Within MS-PBEl, the (0001) face of SnPt3 (space group P6_3/mmc, No. 194) (9.2 Å film) is found to have an E_vac − EF of 5.11 eV.
The (11-20) face of HfYN2 (space group R-3m, No. 166) (4.9 Å film) was studied in HSE06, where its E_vac − EF equals 2.71 eV.
A (100) surface slab of BiInS2 (about 12 Å thick (on the ordered crystal's own axes), with Te for the outermost S) was studied in r²SCAN (remark: doubtful), where its E_vac − EF equals 4.34 eV.
Within LDA, a two-dimensional structure of 1T-cobalt diselenide (3 layers) is found to have an E_vac − EF of 5.55 eV.
The (110) face of Ni3Pt2 (space group I4/mmm, No. 139) (3.8 Å film) was studied in HSEsol (remark: doubtful: the cells may be in different spin or electronic states, so their differences needn't come from the stated change), where its E_vac − EF equals 5.19 eV.
Within HSE06, the (101) surface of Nb4GaGe (space group P4/mcc) (10.0 Å film) is found to have an E_vac − EF of 3.88 eV.
Within vdW-DF-C09, the (100) face of IrLaSbO (space group P4/nmm, No. 129) (10.5 Å film) is found to have an E_vac − EF of 3.37 eV.
Within AM05, the (100) face of Mo4Sc3 (space group I4/mmm, No. 139) (4.8 Å film) is found to have an E_vac − EF of 2.79 eV.